Computed values

With GGA-PBEsol, we obtain for Al$_4$CoRu$_2$ (P4/mmm) a bulk modulus of 170 GPa.
With PET-OMat-S (machine-learned potential), we obtain for SrPtBr6 (R-3) (on the lattice of SrNiBr6) a bulk modulus of 29 GPa.
Calculations on CoIrMnSn (F$\bar{4}$3m) with GGA-PBEsol yield a bulk modulus of 207 GPa.
Calculations on AlNi$_7$ (I4/mmm) with SevenNet-l3i5 (machine-learned potential) yield a bulk modulus of 194 GPa.
With PET-OMat-S (machine-learned potential), we obtain for Mo3Cu (Pm-3n) a bulk modulus of 199 GPa.
Calculations on Mo$_2$Ta$_5$ (C2/m) with MACE-MPA-0 (machine-learned potential) yield a bulk modulus of 242 GPa.
Calculations on O$_3$ZnZr (R3c) with PET-OMat-S (machine-learned potential) yield a bulk modulus of 140 GPa.
With r²SCAN, we obtain for GaLaNiSi (Cmcm) a bulk modulus of 100 GPa.
With SevenNet-0 (machine-learned potential), we obtain for CrMo$_3$ (Fm$\bar{3}$m) (pressurized to 5 GPa) a bulk modulus of 261 GPa.
Calculations on Al$_4$GdIn$_2$Y (P4/mmm) with HSE06 yield a bulk modulus of 71 GPa.
With PET-MAD-S 1.6 (machine-learned potential), we obtain for ordered Cd$_{0.75}$Hg$_{0.25}$S$_{0.25}$Se$_{0.75}$ (P3m1) a bulk modulus of 50 GPa.
With r²SCAN, we obtain for Cl$_4$KLa (P4/mmm) a bulk modulus of 31 GPa.
Calculations on Bi$_2$CdS$_4$ (R$\bar{3}$m) with LDA yield a bulk modulus of 63 GPa.
With r²SCAN, we obtain for Bi$_2$Hf$_6$Sn (P$\bar{6}$2m) a bulk modulus of 116 GPa.
Calculations on Al$_4$MgY (F$\bar{4}$3m) with GGA-PBEsol yield a bulk modulus of 74 GPa.
With MACE-MPA-0 (machine-learned potential), we obtain for Nb$_5$SSe$_3$ (Cm) a bulk modulus of 125 GPa.